Relaxed structures from a DFT study of interstitial Li at the As core of the 30° Shockley partial in GaAs (F-43m)

They can include metastable forms and reference structures, such as a clean host or a free molecule. Learned potentials proposed many of the starting structures, and made any amorphous part.

The defect in the dipole's cell (As288Ga288Li, charge -3), relaxed in r2SCAN:
577
Lattice="21.4436 -19.6645 0.9696 20.3312 19.6645 -0.8532 0 0 16.0337" pbc="T T T"
As 12.506 9.422 -0.351
Ga 28.734 10.257 -0.297
As 17.198 6.131 -0.18
As 24.16 6.129 -0.153
Ga 26.465 6.953 -0.209
As 19.494 9.396 -0.163
As 26.437 9.402 -0.215
Ga 14.836 10.225 -0.229
Ga 21.81 10.215 -0.159
As 14.856 12.684 -0.203
Ga 24.129 13.494 -0.159
Ga 17.252 3.673 -0.116
Ga 24.223 3.677 -0.099
Ga 19.516 6.942 -0.15
As 21.814 12.667 -0.124
Ga 17.187 13.491 -0.131
As 24.155 15.941 -0.083
Ga 15.11 0.402 0.029
As 17.242 15.945 -0.045
Ga 19.573 16.776 -0.019
As 12.838 -0.432 0.089
Ga 12.938 -2.877 0.241
Ga 26.858 -2.86 0.239
As 29.296 -6.941 0.411
Ga 10.7 -6.167 0.412
As 10.667 -3.738 0.368
As 31.64 -3.584 0.397
Ga 31.622 -6.068 0.5
As 8.394 -6.977 0.583
Ga 6.133 -2.879 0.707
Ga 33.997 -2.805 0.862
Ga 3.992 0.429 0.931
As 6.233 -0.438 1.004
As 41.184 -0.426 1.111
Ga 38.912 0.413 1.167
As 4.269 2.879 1.233
As 34.157 -0.361 1.279
Ga 6.656 3.658 1.386
As 6.661 6.128 1.432
Ga 34.493 3.752 1.506
As 34.532 6.194 1.532
Ga 9.002 6.925 1.582
Ga 11.332 10.256 1.627
As 11.442 2.828 1.724
As 32.192 2.999 1.672
As 13.7 6.136 1.733
Ga 29.914 7.007 1.663
As 29.898 9.442 1.678
Ga 13.747 3.673 1.815
Ga 27.681 3.685 1.848
As 27.627 6.14 1.786
Ga 16.021 6.948 1.811
As 16.006 9.407 1.788
As 22.969 9.395 1.841
Ga 18.33 10.218 1.839
Ga 25.279 10.219 1.798
As 25.272 12.664 1.83
As 18.441 2.857 1.908
As 25.385 2.857 1.91
Ga 20.747 3.672 1.918
As 20.687 6.126 1.861
Ga 22.998 6.944 1.851
As 18.342 12.674 1.875
Ga 20.665 13.494 1.89
Ga 23.029 16.787 1.942
As 9.409 -0.458 1.974
As 16.295 -0.417 2.046
As 30.039 -0.407 1.953
Ga 18.58 0.405 2.038
Ga 25.518 0.404 2.011
As 20.708 15.948 1.973
As 23.221 -0.422 2.051
Ga 11.661 0.388 2.069
As 18.731 -16.788 2.214
Ga 21.053 -15.965 2.19
As 14.113 -3.702 2.239
As 21.046 -3.689 2.186
Ga 16.4 -2.869 2.18
Ga 23.356 -2.875 2.193
As 21.116 -13.507 2.263
Ga 16.507 -12.667 2.31
Ga 23.444 -12.697 2.284
As 16.508 -10.217 2.326
As 23.459 -10.236 2.303
Ga 18.819 -9.407 2.29
As 18.794 -6.954 2.265
As 25.773 -6.97 2.318
Ga 14.16 -6.148 2.31
Ga 21.105 -6.143 2.258
As 28.051 -3.682 2.287
Ga 30.37 -2.821 2.322
Ga 11.883 -9.428 2.415
Ga 25.788 -9.432 2.359
As 11.867 -6.994 2.392
Ga 28.095 -6.14 2.387
Ga 9.506 -2.879 2.352
Ga 32.166 0.659 2.374
As 30.457 -10.258 2.503
As 32.793 -6.93 2.542
Ga 7.247 -6.17 2.614
As 7.238 -3.738 2.681
Ga 35.134 -6.146 2.761
As 35.185 -3.688 2.846
Ga 37.543 -2.889 2.94
As 2.833 -0.412 2.936
Ga 0.553 0.412 3.024
Ga 7.411 0.334 3.118
As 37.775 -0.435 3.155
Ga 35.499 0.367 3.249
As 7.786 2.797 3.412
As 35.618 2.856 3.46
As 10.167 6.067 3.62
Ga 33.381 7.015 3.55
Ga 10.165 3.569 3.658
Ga 31.088 3.857 3.686
As 31.055 6.271 3.672
Ga 12.491 6.928 3.71
As 12.497 9.407 3.658
Ga 28.742 10.233 3.706
As 14.949 2.855 3.85
As 28.845 2.866 3.84
As 17.2 6.13 3.829
Ga 26.468 6.955 3.796
As 19.494 9.396 3.845
As 26.437 9.402 3.791
Ga 14.827 10.221 3.781
Ga 21.81 10.214 3.849
As 14.847 12.686 3.809
Ga 24.127 13.491 3.85
As 21.919 2.852 3.934
Ga 17.259 3.675 3.895
Ga 24.219 3.673 3.908
As 24.163 6.126 3.853
Ga 19.517 6.942 3.859
As 21.813 12.665 3.883
Ga 17.181 13.491 3.883
As 24.149 15.939 3.923
Ga 15.123 0.402 4.027
Ga 22.047 0.399 4.041
Ga 28.913 0.385 3.978
As 17.233 15.947 3.976
Ga 19.567 16.778 3.996
As 12.854 -0.436 4.08
As 19.75 -0.417 4.057
As 26.631 -0.422 4.056
As 22.199 -16.788 4.187
Ga 17.584 -15.965 4.236
Ga 24.545 -15.971 4.208
As 17.569 -3.685 4.194
As 24.535 -3.699 4.222
Ga 12.944 -2.887 4.234
Ga 19.87 -2.869 4.176
As 17.648 -13.505 4.299
As 24.601 -13.509 4.293
Ga 19.963 -12.69 4.274
As 19.975 -10.232 4.293
Ga 15.35 -9.399 4.337
Ga 22.294 -9.42 4.302
As 15.323 -6.953 4.313
As 22.273 -6.964 4.273
Ga 24.593 -6.154 4.305
Ga 17.627 -6.136 4.265
As 10.673 -3.758 4.333
Ga 26.849 -2.868 4.256
Ga 26.942 -12.71 4.39
As 13.043 -10.212 4.413
As 26.961 -10.24 4.384
As 29.299 -6.937 4.42
Ga 10.706 -6.188 4.397
As 31.654 -3.583 4.402
Ga 29.292 -9.415 4.48
Ga 31.627 -6.067 4.507
As 8.4 -6.996 4.587
Ga 6.122 -2.881 4.728
Ga 34.033 -2.843 4.856
Ga 32.247 0.656 4.858
Ga 3.969 0.407 4.977
As 6.215 -0.445 5.07
As 41.158 -0.422 5.133
Ga 38.871 0.412 5.204
As 4.244 2.864 5.248
As 34.365 -0.429 5.277
Ga 6.621 3.637 5.391
As 6.654 6.113 5.441
Ga 34.513 3.759 5.479
As 34.54 6.199 5.529
As 32.229 2.981 5.635
Ga 8.995 6.912 5.592
Ga 11.328 10.251 5.636
As 11.416 2.795 5.727
As 13.689 6.121 5.741
Ga 29.91 7.017 5.704
As 29.897 9.45 5.703
As 9.418 -0.591 5.76
Ga 13.728 3.656 5.815
Ga 27.673 3.69 5.826
As 27.623 6.145 5.795
Ga 16.013 6.939 5.817
As 16.002 9.399 5.795
As 22.966 9.39 5.849
Ga 18.327 10.21 5.847
Ga 25.276 10.21 5.808
As 25.265 12.653 5.838
As 30.239 -0.349 5.949
As 18.442 2.856 5.919
As 25.379 2.857 5.918
Ga 20.749 3.67 5.929
As 20.687 6.123 5.87
Ga 22.997 6.94 5.858
As 18.342 12.665 5.881
Ga 20.664 13.488 5.899
Ga 11.637 0.351 6.042
Ga 18.577 0.404 6.046
Ga 25.483 0.403 6.044
As 20.71 15.94 5.98
Ga 23.032 16.777 5.959
As 16.284 -0.417 6.057
As 23.198 -0.427 6.068
As 18.723 -16.788 6.227
Ga 21.048 -15.966 6.203
As 14.105 -3.694 6.247
As 21.042 -3.691 6.195
Ga 16.397 -2.87 6.189
Ga 23.351 -2.879 6.204
As 21.114 -13.507 6.273
Ga 16.513 -12.663 6.315
Ga 23.442 -12.694 6.297
As 16.51 -10.215 6.332
As 23.46 -10.233 6.314
Ga 18.82 -9.406 6.299
As 18.792 -6.954 6.273
As 25.781 -6.958 6.329
Ga 14.157 -6.142 6.32
Ga 21.104 -6.145 6.268
As 28.074 -3.661 6.294
Ga 9.505 -2.972 6.33
Ga 30.398 -2.783 6.322
Ga 11.879 -9.414 6.43
Ga 25.789 -9.422 6.373
As 11.859 -6.974 6.406
Ga 28.107 -6.126 6.396
As 30.454 -10.268 6.511
As 32.788 -6.934 6.552
Ga 7.239 -6.194 6.615
As 7.231 -3.768 6.685
Ga 35.127 -6.148 6.779
As 35.168 -3.687 6.879
Ga 37.52 -2.877 6.958
As 2.811 -0.425 6.96
Ga 0.547 0.412 7.033
Ga 7.584 0.317 7.091
As 37.691 -0.416 7.199
Ga 35.403 0.449 7.331
As 7.807 2.788 7.404
As 35.601 2.908 7.479
As 10.171 6.063 7.63
Ga 33.38 6.995 7.554
Ga 10.172 3.567 7.673
Ga 31.087 3.735 7.673
As 31.075 6.185 7.671
Ga 12.492 6.925 7.72
As 12.496 9.403 7.666
Ga 28.736 10.248 7.718
As 28.815 2.888 7.838
As 17.196 6.129 7.837
Ga 26.465 6.951 7.807
As 26.437 9.4 7.802
Ga 14.827 10.213 7.788
As 14.851 12.675 7.814
Ga 28.995 0.443 7.912
As 14.937 2.859 7.859
As 21.922 2.852 7.944
Ga 17.253 3.673 7.902
Ga 24.223 3.676 7.918
As 24.16 6.127 7.863
Ga 19.515 6.94 7.867
As 19.492 9.395 7.854
Ga 21.81 10.213 7.859
As 21.815 12.665 7.894
Ga 17.182 13.486 7.886
Ga 24.131 13.491 7.863
As 24.166 15.938 7.936
Li 10.302 -1.073 8.019
As 26.696 -0.411 8.033
Ga 15.127 0.413 8.048
As 17.237 15.94 7.971
Ga 19.567 16.772 7.999
As 12.835 -0.417 8.137
As 19.745 -0.419 8.066
Ga 22.037 0.398 8.055
As 22.194 -16.79 8.198
Ga 24.538 -15.976 8.227
As 17.565 -3.688 8.202
As 24.542 -3.693 8.23
Ga 19.866 -2.872 8.184
Ga 17.586 -15.958 8.251
As 17.646 -13.499 8.309
As 24.599 -13.514 8.304
Ga 19.963 -12.688 8.286
As 19.976 -10.229 8.303
Ga 15.346 -9.407 8.343
Ga 22.296 -9.419 8.314
As 15.319 -6.958 8.32
As 22.276 -6.961 8.283
Ga 24.598 -6.152 8.317
Ga 17.623 -6.14 8.273
Ga 12.948 -2.891 8.257
Ga 26.858 -2.86 8.257
Ga 26.94 -12.718 8.401
As 13.039 -10.226 8.418
As 26.96 -10.247 8.393
As 29.296 -6.942 8.429
Ga 10.7 -6.186 8.426
As 10.656 -3.744 8.405
As 31.64 -3.585 8.414
Ga 29.291 -9.421 8.489
Ga 31.622 -6.069 8.518
As 8.393 -6.987 8.6
Ga 6.151 -2.886 8.75
Ga 33.996 -2.805 8.879
As 6.26 -0.441 8.998
Ga 3.994 0.389 8.975
As 41.168 -0.43 9.131
Ga 38.901 0.413 9.184
As 34.157 -0.362 9.296
As 4.249 2.85 9.256
Ga 6.626 3.618 9.398
As 6.658 6.097 9.445
Ga 34.492 3.755 9.522
As 34.53 6.197 9.547
Ga 8.996 6.905 9.602
Ga 11.327 10.248 9.644
As 11.421 2.794 9.748
As 32.191 3 9.69
Ga 29.913 7.009 9.681
As 29.897 9.445 9.699
Ga 13.728 3.656 9.836
As 13.689 6.122 9.752
As 27.627 6.141 9.803
Ga 16.012 6.94 9.828
As 16 9.399 9.805
Ga 25.277 10.214 9.816
As 18.439 2.856 9.926
As 25.385 2.858 9.927
Ga 20.747 3.671 9.935
Ga 27.681 3.686 9.865
As 20.686 6.123 9.878
Ga 22.996 6.941 9.868
As 22.967 9.39 9.858
Ga 18.325 10.212 9.856
As 18.338 12.667 9.891
As 25.27 12.656 9.85
Ga 20.66 13.488 9.908
As 30.039 -0.408 9.97
Ga 25.517 0.404 10.026
As 20.703 15.939 9.987
Ga 23.026 16.774 9.965
As 9.422 -0.542 10.143
As 16.289 -0.418 10.069
As 23.219 -0.422 10.065
Ga 18.577 0.404 10.052
As 18.731 -16.788 10.234
Ga 21.054 -15.966 10.217
As 21.043 -3.688 10.202
Ga 16.396 -2.871 10.197
Ga 23.354 -2.875 10.21
Ga 11.639 0.363 10.201
As 21.117 -13.508 10.284
Ga 16.506 -12.665 10.327
Ga 23.446 -12.702 10.312
As 16.506 -10.215 10.342
As 23.46 -10.241 10.325
Ga 18.817 -9.406 10.307
As 18.791 -6.953 10.281
As 25.774 -6.977 10.341
Ga 14.156 -6.146 10.328
Ga 21.103 -6.142 10.275
As 14.107 -3.7 10.266
As 28.05 -3.683 10.305
Ga 30.369 -2.821 10.34
Ga 11.879 -9.419 10.433
Ga 25.791 -9.442 10.389
As 11.86 -6.982 10.422
Ga 28.095 -6.142 10.406
Ga 32.166 0.659 10.391
As 30.454 -10.272 10.519
Ga 9.538 -2.909 10.495
As 32.79 -6.937 10.558
Ga 7.245 -6.183 10.635
As 7.254 -3.766 10.708
Ga 35.131 -6.15 10.777
As 35.183 -3.692 10.862
Ga 37.54 -2.891 10.957
As 2.81 -0.431 10.959
Ga 0.543 0.408 11.039
Ga 7.399 0.306 11.142
As 37.772 -0.437 11.174
Ga 35.497 0.367 11.267
As 7.801 2.766 11.412
As 35.617 2.857 11.476
As 10.167 6.057 11.64
Ga 33.38 7.016 11.566
Ga 10.172 3.557 11.694
Ga 31.087 3.858 11.703
As 31.054 6.272 11.691
Ga 12.488 6.924 11.73
As 12.495 9.403 11.675
Ga 28.74 10.238 11.729
As 17.199 6.128 11.845
Ga 26.468 6.956 11.814
As 26.437 9.402 11.81
Ga 14.825 10.219 11.798
As 14.845 12.684 11.825
As 14.946 2.852 11.869
As 28.844 2.867 11.856
Ga 17.254 3.673 11.911
Ga 24.219 3.673 11.925
As 24.163 6.126 11.87
Ga 19.515 6.939 11.875
As 19.491 9.392 11.862
Ga 21.807 10.21 11.867
As 21.809 12.659 11.9
Ga 17.179 13.49 11.9
Ga 24.122 13.487 11.87
As 24.15 15.925 11.94
Ga 28.912 0.385 11.994
As 21.919 2.853 11.95
As 17.232 15.945 11.992
Ga 19.566 16.775 12.011
As 19.75 -0.416 12.071
As 26.629 -0.422 12.072
Ga 15.137 0.401 12.067
Ga 22.047 0.4 12.055
As 22.203 -16.795 12.21
Ga 24.559 -15.993 12.248
As 17.567 -3.684 12.212
As 24.533 -3.699 12.238
Ga 19.868 -2.868 12.191
As 12.882 -0.438 12.159
Ga 17.583 -15.965 12.254
As 17.646 -13.505 12.315
As 24.606 -13.528 12.317
Ga 19.962 -12.69 12.292
As 19.973 -10.231 12.31
Ga 22.292 -9.42 12.32
As 15.32 -6.952 12.331
As 22.272 -6.963 12.29
Ga 24.592 -6.154 12.323
Ga 17.624 -6.135 12.281
Ga 12.941 -2.888 12.271
Ga 26.848 -2.868 12.272
Ga 26.958 -12.759 12.428
As 26.967 -10.274 12.409
As 13.041 -10.21 12.429
Ga 15.348 -9.398 12.353
As 29.298 -6.944 12.436
Ga 10.709 -6.191 12.45
As 10.686 -3.775 12.449
As 31.653 -3.586 12.419
Ga 29.29 -9.424 12.497
Ga 31.626 -6.071 12.523
As 8.399 -6.994 12.615
Ga 6.107 -2.844 12.71
Ga 34.033 -2.844 12.873
Ga 32.247 0.655 12.875
Ga 4.051 0.338 12.958
As 6.293 -0.471 13.134
As 41.156 -0.425 13.151
Ga 38.872 0.411 13.222
As 34.364 -0.429 13.295
As 4.265 2.813 13.274
Ga 6.661 3.518 13.447
Ga 34.512 3.758 13.495
As 6.677 6.035 13.481
As 34.539 6.198 13.544
Ga 8.995 6.906 13.61
As 32.228 2.98 13.652
Ga 29.908 7.019 13.723
As 29.896 9.451 13.724
Ga 11.327 10.25 13.651
As 11.421 2.775 13.757
Ga 13.719 3.651 13.834
Ga 27.673 3.691 13.843
As 13.692 6.121 13.757
As 27.623 6.145 13.813
Ga 16.013 6.94 13.833
As 16.003 9.4 13.811
Ga 25.278 10.217 13.826
As 9.343 -0.518 13.854
As 18.443 2.858 13.935
As 25.379 2.858 13.935
Ga 20.749 3.672 13.945
As 20.688 6.125 13.887
Ga 22.998 6.942 13.874
As 22.968 9.392 13.866
Ga 18.327 10.211 13.863
As 18.342 12.666 13.897
As 25.272 12.659 13.856
Ga 20.664 13.488 13.914
As 30.238 -0.35 13.965
As 20.71 15.94 13.995
Ga 23.031 16.78 13.968
As 16.305 -0.415 14.086
As 23.197 -0.425 14.083
Ga 11.584 0.297 14.11
Ga 18.589 0.406 14.067
Ga 25.483 0.403 14.06
As 18.723 -16.789 14.244
Ga 21.05 -15.969 14.221
As 21.041 -3.69 14.21
Ga 16.401 -2.868 14.211
Ga 23.35 -2.877 14.219
As 21.114 -13.509 14.29
Ga 16.511 -12.663 14.331
Ga 23.444 -12.698 14.313
As 16.509 -10.215 14.348
As 23.461 -10.235 14.328
Ga 18.818 -9.405 14.315
As 18.791 -6.953 14.289
As 25.781 -6.964 14.343
Ga 14.157 -6.142 14.342
Ga 21.102 -6.143 14.283
As 14.113 -3.697 14.277
As 28.073 -3.663 14.309
Ga 30.397 -2.784 14.338
Ga 25.792 -9.429 14.386
As 11.866 -6.991 14.442
Ga 28.106 -6.128 14.41
Ga 9.519 -2.852 14.429
As 30.452 -10.272 14.526
Ga 11.882 -9.424 14.455
As 32.787 -6.935 14.568
Ga 7.242 -6.156 14.639
As 7.235 -3.735 14.685
Ga 35.127 -6.147 14.796
As 35.169 -3.687 14.896
Ga 37.522 -2.877 14.975
As 2.831 -0.423 14.954
Ga 0.567 0.41 15.041
As 37.695 -0.416 15.218
Ga 35.405 0.449 15.349
As 7.902 2.757 15.525
As 35.6 2.908 15.495
As 10.195 6.106 15.647
Ga 33.382 6.987 15.572
Ga 10.207 3.63 15.691
Ga 31.086 3.733 15.69
As 31.075 6.183 15.688
Ga 12.511 6.95 15.734
Ga 8.258 0.27 15.838
Ga 28.994 0.442 15.928
As 14.942 2.855 15.872
As 28.814 2.887 15.855
As 26.695 -0.411 16.05
As 21.922 2.853 15.961
As 19.752 -0.418 16.087
Ga 22.042 0.4 16.074
As 22.204 -16.791 16.212
Ga 24.552 -15.98 16.229
As 17.571 -3.689 16.221
As 24.541 -3.692 16.244
Ga 19.87 -2.871 16.202
Ga 17.585 -15.958 16.266
As 17.645 -13.499 16.325
As 24.604 -13.516 16.315
Ga 19.962 -12.687 16.3
As 19.975 -10.229 16.318
Ga 22.295 -9.417 16.326
As 15.324 -6.962 16.338
As 22.275 -6.96 16.297
Ga 24.597 -6.15 16.328
Ga 17.626 -6.14 16.291
Ga 26.949 -12.727 16.405
As 26.963 -10.252 16.404
As 13.045 -10.237 16.437
Ga 15.348 -9.409 16.362
Ga 29.291 -9.419 16.502
